{"compound": "chlorine volume diffusion in crystalline fcc copper", "method": "PBEsol", "remark": "the same calculation in r2SCAN missed its lab check", "migration barrier of the pair of substitutional Cl and a vacancy on Cu sites [eV]": 1.12}